First-principles data

cubic InP (F-43m), In_P substitutional defect at a 90° Shockley partial with P core, Burgers vector 1/6⟨112⟩, line along ⟨110⟩, glide plane (111), core structure: glide set, with the double-period reconstruction, one defect per 16.7 Å of line; HSE06 on r²SCAN geometries (remark: the same calculation in r2SCAN missed its lab check in Si); binding energy to the dislocation (positive = attractive) at a Fermi level 0.55 eV above the VBM: 2.01 eV; binding energy to the dislocation (positive = attractive) at a Fermi level 1.35 eV above the VBM: 2.36 eV
atomic N adsorbed on fluorinated bixbyite Y2O3(111), with 9.3 F per nm², coverage 0.52 per nm²; r²SCAN+rVV10 (remark: one of several forms of this termination; a bond of the surface opens); q_ads (Bader, net): -0.71 e; E_vac(after adsorption) − E_vac(before adsorption): 0.07 eV; absolute Hirshfeld spin moment of the adsorbate: 0.50 μ_B
Nb(CH3)3Cl2 adsorbed on Nb-precovered (16.9 nm⁻²) Si-terminated NbSi2(10-12), surface cell area 1.53 nm²; rev-vdW-DF2 (remark: the surface itself rearranges; the layer rearranges into a lower form than its reference; an adsorbed state may be short-lived; it may split as it lands; the layer is metastable); shortest Nb(adsorbate)–Nb(surface) bond length: 2.69 Å; shortest C-Nb distance (adsorbate C, surface Nb): 2.22 Å; shortest H-Nb distance (adsorbate H, surface Nb): 2.20 Å; shortest Cl-Nb distance (adsorbate Cl, surface Nb): 2.48 Å; longest Nb-C bond length in the adsorbate: 2.39 Å; longest Nb-Cl bond length in the adsorbate: 2.74 Å
sapphire (Al2O3), hafnium substitutional on aluminum neighboring a hafnium substitutional on aluminum (Hf_{Al}–Hf_{Al}), charge 0, spin 1, about Ci symmetry, nucleus: Al with 6 O at 1.83 to 1.99 Å, 2.9 Å from the atom with the most spin, mean of 2 alike; DD-PBE0 on HSE06 geometries (remark: the ground state is unsure); ²⁷Al C_Q: 2.31 MHz; spin-up minus spin-down electron count in the atom's Voronoi cell: 0.003 electrons
amorphous InGaO_x (In/Ga = 1/2), O atom (neighbours Ga at 1.91 Å (which has 4 O), Ga at 1.92 Å (5 O), In at 2.18 Å (6 O); 3.41 Å from the defect) at an O vacancy (charge +2; the missing O was bonded to 4 In; nearest metals In at 2.0 Å, In at 2.2 Å, In at 2.5 Å, Ga at 3.2 Å and In at 3.5 Å), 1 eV line broadening, absolute energy scale set by the measured peak of ZnO; LAK with a full core hole on r²SCAN geometries (remark: such values missed their lab check; a learned potential made the glass; includes a lasting rearrangement of the glass); oxygen K-edge XAS onset (0.25 Mb cross-section threshold): 532.48 eV; O K-edge absorption centroid position in the 528–548 eV window: 538.13 eV; X-ray absorption peak energy E_p (O K edge, 1st of 2 peaks): 533.9 eV; energy of the 2nd of 2 peaks in the O K-edge XANES: 543.9 eV
o-HfO2 (Pca2_1), carbon substitutional on oxygen neighboring a fluorine substitutional on oxygen (C_{O}–F_{O}), charge +1, at a 3-fold site of O, C1 symmetry, local vibrational mode: the only one, an asymmetric Hf-C-Hf stretch; r²SCAN (remark: its lab check passed, but had no case like this; the structure may be metastable in r2SCAN; may lie within the host's longitudinal optical band); ¹²C→¹³C isotope shift of the harmonic frequency for the defect's C atom: -24.2 1/cm
N2O adsorbed on Ge(100)-(2×1), with one OH and one H on each dimer, and every OH on the same side of the row, coverage 0.78 per nm², intact; r²SCAN+rVV10 (remark: at best metastable, as a reacted form is lower in r2SCAN+rVV10); d_min(H···N) for O-H···N hydrogen bonds donated by the surface: 2.12 Å; largest Δr(N–O) upon adsorption: -0.007 Å; largest Δd(N-N) on adsorption: 0.001 Å
beta-Si3N4 (P6_3/m), aluminum substitutional on silicon neighboring an oxygen substitutional on nitrogen (Al_{Si}–O_{N}), global-minimum configuration found for each charge state; DD-r²SCAN (remark: not checked against measurements); lowest eigenvalue of the elastic dipole tensor in charge state 0 (positive for lattice expansion): 1.8 eV; second-largest principal component of the elastic dipole tensor for charge state 0 (positive if the defect expands the lattice): 4.8 eV; largest principal value of the elastic dipole tensor in charge state 0 (positive for lattice expansion): 6.5 eV